DFT results

reaction intermediate for aqueous-phase cleavage of Ga-N in Ga(NH2)2(NH3)-NHGa(NH2)2(NH3) by HF together with H3O⁺, as a cluster model of GaN, 3 further explicit waters, etchant at 1 mol/L, its parts already together, a path on which the metal first binds the new group; at this point: with the bond whole and a new group other than water on the metal; B3LYP-D4/C-PCM; Ga–N_LG distance (LG: leaving group): 2.034 Å
monoclinic hafnium dioxide (#14), Sr_{Hf}–C_{O}, charge -2, on the O site with 3 Hf at 2.04 to 2.14 Å, atom: C with 1 O at 1.61 Å, 3 Hf at 2.08 to 2.39 Å and 1 Sr at 2.63 Å, part of the defect; HSE06 ΔSCF on r²SCAN geometries (remark: such values missed their lab check); C 1s binding energy minus that of interstitial carbon in charge state +4: -10.19 eV
CO/TiC(100) adsorption system with a bare substrate, molecular adsorbate, areal density 0.82 nm⁻²; r²SCAN+rVV10; shortest C–C adsorbate–surface bond: 1.31 Å; largest change in C–O bond distance upon adsorption: 0.050 Å
rutile titania (#136), Pt_{Ti} defect, net magnetization 1 μB (q = -1), 0 μB (q = -2); HSE06 (remark: the spin is unsure; depends on the cell's size; such values missed their lab check); structural relaxation energy of the q = -1 state from the atomic positions of the q = -2 state: 0.44 eV; dimensionless Huang–Rhys coupling constant S for the defect relaxing in charge state -1 from its charge -2 geometry: 7.4; effective harmonic phonon energy of the q = -1 potential energy curve in the -1/-2 configuration coordinate diagram: 39 meV; structural relaxation energy of the q = -2 state from the atomic positions of the q = -1 state: 0.40 eV; dimensionless Huang–Rhys coupling constant S for the defect relaxing in charge state -2 from its charge -1 geometry: 6.6; effective harmonic phonon energy of the q = -2 potential energy curve in the -1/-2 configuration coordinate diagram: 37 meV